MgZrTa [Cmme] was studied in hybrid DFT (HSE06) (remark: doubtful: it includes the strain energy of another functional's geometry), where its enthalpy of formation equals 0.08 eV/atom. LaRh2PtB [P4/mmm] (on the lattice of YRh2PtB) was studied in DFT (PBEsol), where its lowest q = 0 optical phonon frequency ν<sub>opt</sub> (minus sign if imaginary) equals 71.20 cm⁻¹. Within DFT (LDA), L12 Ag<sub>3</sub>In (+1.8% shear, axes [110] and [001]) is found to have a calculated band-gap energy of 0.00 eV. Al<sub>2</sub>InP<sub>2</sub>Sb [P3m1, #156] (biaxially strained by +1.2% in the (0001) plane) was studied in DFT (r2SCAN), where its total energy per atom referenced to zero strain equals 2.878 meV/atom and its average in-plane stress (tensile positive) equals 1.577 GPa. Within PET-MAD-S 1.6 (machine-learned potential), Cd<sub>2</sub>GaNaSe<sub>4</sub> [I-42m, #121] is found to have a C<sub>44</sub> of 18.73 GPa, a highest Gamma-point phonon wavenumber of the calculated cell of 238.3 cm⁻¹, a Poisson's ratio (Voigt–Reuss–Hill average) of 0.363, a v<sub>L</sub> (polycrystal) of 3.471 km s⁻¹, an isotropic aggregate V<sub>S</sub> of 1.608 km s⁻¹ and a θ<sub>D</sub>^el of 178.0 K. CaNNbO<sub>2</sub> [I4cm, #108] was studied in HISS, where its electron effective mass m* equals 0.65 m_0. Within DFT (LDA), CdPb<sub>2</sub>Se<sub>2</sub>Te [P-3m1, #164] is found to have an average volume per atom of 27.1 A^3/atom. AlB2-type titanium diboride [P6/mmm, #191] was studied in HSE12s, where its calculated band-gap energy equals 0.00 eV. Experiment gives it a band gap of 0 eV (a metal, no gap). AsMg<sub>2</sub>PSr [P3m1, #156] (using the CaMg<sub>2</sub>PAs cell parameters) was studied in DD-r2SCANH, where its calculated minimum direct band gap equals 3.173 eV. GeHfO<sub>4</sub> [P2<sub>1</sub>/c, #14] was studied in DFT (r2SCAN), where its ρ<sub>calc</sub> equals 8.028 g/cm³, its ⟨d<sub>NN</sub>⟩ equals 1.916 Å, its lattice parameter a equals 5.499 Å, its unit cell dimension b equals 4.644 Å, its c equals 5.489 Å and its conventional-cell β equals 111.6 deg. Within r2SCAN+D3(BJ)-ATM+SOC, InGa3P3Sb [P3m1] is found to have an average volume per atom of 23.4 A^3/atom. Within DFT (r2SCAN), Al<sub>2</sub>Cu<sub>2</sub>STe<sub>3</sub> [C2, #5] is found to have a lattice parameter a of 12.93 Å, a unit cell dimension b of 5.851 Å, a c of 5.859 Å, a ρ<sub>calc</sub> of 4.977 g/cm³, a ⟨d<sub>NN</sub>⟩ of 2.414 Å and a conventional-cell β of 116.2 deg. O<sub>9</sub>Si<sub>4</sub>Sn [C2, #5] was studied in hybrid DFT (HSE06), where its calculated band-gap energy equals 4.54 eV. Within DFT (PBEsol), GaH<sub>5</sub>Rb<sub>2</sub> [I4mm, #107] is found to have a ρ<sub>calc</sub> of 2.923 g/cm³, a ⟨d<sub>NN</sub>⟩ of 1.974 Å, a lattice parameter a of 6.053 Å, a c of 7.620 Å and a Ga-site bond length averaged over the 4 nearest neighbours of 1.701 Å. Within hybrid DFT (HSE06), AlAs<sub>2</sub>Ga<sub>3</sub>P<sub>2</sub> [Cmm2, #35] is found to have a calculated band-gap energy of 1.93 eV. Within PET-MAD-S 1.6 (machine-learned potential), Sc6P3TeSe2 [C2/m] (remark: without LO-TO splitting) is found to have a highest optical phonon frequency at Γ of 355 cm⁻¹.